With HSE06 ΔSCF, we obtain for a Si atom (bonded to 3 O at 1.61 to 1.62 Å and 1 Si at 2.35 Å; bonded to the added O; 0.1 Å into the Si from the Si/SiO2 interface at the channel's upper face) at interstitial O (charge 0; 1.4 Å into the amorphous SiO2 from the Si/SiO2 interface at the channel's upper face) in a stack of HfO$_2$ on Si(001) with an interfacial SiO$_2$ layer (remark: atoms' shifts narrowly missed their lab check; one small model of the interface; atoms move off their sites; the frozen core made Si's shifts 12% too large in test molecules) a core-level Si 2p binding-energy shift (relative to the mean line inside the Si without the defect) of 2.44 eV. With DFT-PBEsol, we obtain for the band of the antisymmetric C-H stretch of CH3 bonded to N (the lower in wavenumber of 2 such; 5 modes per cell) at the reacting site after the step La-O-H* + Hf(NMe2)4 → La-O-Hf(NMe2)3* + HNMe2 (earlier: LaCp3 binds at O-H and loses Cp as CpH, then H2O replaces the grafted group's Cp with OH, releasing CpH (twice)) on (101)-oriented alpha-cristobalite SiO$_2$ with 4.9 Q3 Si-OH surface sites per nm² (1.6 nm² cell) (remark: another conformer than in r2SCAN+rVV10; other bonds also changed, which the equation doesn't show; the product may have lower forms) a mean length of the stretching bonds of 1.112 Å. Calculations on the complex formed by a carbon atom occupying a nitrogen lattice site and a silicon atom occupying a boron lattice site in h-boron nitride (at the measured lattice, charge +1, spin 1/2, about Cs symmetry, nucleus: N with 2 B at 1.44 to 1.45 Å and 1 Si at 1.67 Å, 2.76 Å from the atom with the most spin, mean of 2 alike) with r²SCAN on HSE06 geometries yield a quadrupole coupling eQVzz/h of ¹⁴N of -1.29 MHz and a net spin on the atom (in its Voronoi cell) of 0.019 electrons. Calculations on the etch step I(g) → I (on its neighbour Ge), with the surface's Ge-Ge (the named bond) parted, which frees GeI3 (the first reaction of I• near the Ge-Ge back bond of (*Ge)GeI3) on Ge(111), with one H on each top Ge atom (1.25 nm² cell) with rev-vdW-DF2//r²SCAN+rVV10 (remark: r2SCAN+rVV10 missed its lab check on barriers; a barrierless path may exist; a lower path may exist; another bond may react more easily; semilocal DFT tends to lower or remove radicals' barriers; without the halogen atom's spin-orbit coupling) yield a transition-state energy (relative to the separated reactants) of -0.14 eV. With G0W0@ωB97X-D3(BJ)//ωB97X-D3(BJ), we obtain for gaseous Ru(chd) (name: (1,3-cyclohexadiene)ruthenium) (remark: not checked against measurements) a binding energy of occupied level 13 (counted from the highest, with levels of like energy grouped) of 19.0 eV, a binding energy of occupied level 14 (counted from the highest, with levels of like energy grouped) of 19.5 eV, a binding energy of occupied level 15 (counted from the highest, with levels of like energy grouped) of 22.6 eV, a binding energy of occupied level 16 (counted from the highest, with levels of like energy grouped) of 23.3 eV and a binding energy of occupied level 17 (counted from the highest, with levels of like energy grouped) of 25.5 eV. With HSE06 ΔSCF on r²SCAN+rVV10 geometries, we obtain for an O atom (bonded to H and C) of intact adsorbed acetylacetone (enol) on buckled-dimer Si$_{0.5}$Ge$_{0.5}$(100)p(2×2) surface without adsorbates (coverage 0.82 per nm²) (remark: one random arrangement of the alloy) a core-level O 1s binding energy (from the vacuum level of the adsorbate-free surface, calibrated to one measured line) of 536.93 eV. Calculations on H on P's site in zinc-blende BP (space group F-43m) (charge +2, H relaxed off the site) with DFT-PBEsol (remark: from a small supercell, whose images affect the defect strongly) yield a distance from H to B (the nearest B among the neighbors of H and of its starting site) of 1.27 Å, a stretching force constant between H and B (the nearest B among the neighbors of H and of its starting site) of 12.6 eV/Å², a distance from H to B (the 2nd to 4th nearest B among the neighbors of H and of its starting site) of 2.59 Å and a stretching force constant between H and B (the 2nd to 4th nearest B among the neighbors of H and of its starting site) of -0.6 eV/Å². Calculations on the band of the symmetric Hf-O stretch of O bonded to two Hf and Mo (mixed with the antisymmetric Mo-F stretch of F bonded to Hf and Mo; Hf-O stretch of OH bonded to two Hf; one mode per cell) at the reacting site before the step O-MoF5* + H2O → O-MoF4(OH)* + HF (earlier: MoF6 binds at O-H and loses F as HF) on hydroxylated monoclinic HfO$_2$($\bar{1}$11) slab carrying 2.3 bridging and 2.3 terminal OH groups per square nanometer (1.3 nm² cell) with DFT-PBEsol (remark: not checked against measurements; other bonds also changed, which the equation doesn't show; less sure, as it couples to atoms that were held; rough, from few k-points) yield an infrared intensity (per cell, summed over both in-plane directions) of 58 km/mol.